1. Pd4Si (101) [P4/nbm], slab thickness = 9.1 Å: HSE06 WF 4.74 eV